[r²SCAN+rVV10] hexafluorobutadiene adsorbed on bare AlN(10-10), coverage 1.08 per nm², intact (remark: at best metastable, as a reacted form is lower in r2SCAN+rVV10): surface deformation energy = 1.00 eV, deformation energy of the adsorbate = 3.71 eV, adsorbate-surface interaction energy relative to the deformed fragments = -7.72 eV, nonlocal dispersion contribution to the adsorption energy = -0.45 eV
[PBEsol + Boltzmann transport with electron-phonon scattering] L10 AlTi (remark: the same calculation in r2SCAN missed its lab check): ρph along the a axis at 295 K = 16.0 micro-ohm cm, ρph along the c axis at 295 K = 28.9 micro-ohm cm, phonon-limited ρ (295 K, from direction-averaged σ) = 18.8 micro-ohm cm, phonon-limited electron mean free path at 295 K, calculated as ρλ divided by the phonon-limited resistivity = 4.52 nm